Calculated properties

PBEsol on HSE06 geometries predicts that a hydrogen–nitrogen defect pair (H_{i}–N_{i}) in 4H-SiC (4H polytype, charge +1, spin 1/2, about Cs symmetry, nucleus: H with 1 C at 1.09 Å, part of the defect, 1.98 Å from the atom with the most spin) has an A_iso(¹H) of -9.88 MHz, a ¹H dipolar hyperfine coupling T (A∥ = a_iso + 2T) of 5.09 MHz and an integrated spin magnetization in the atom's Voronoi volume of 0.009 electrons.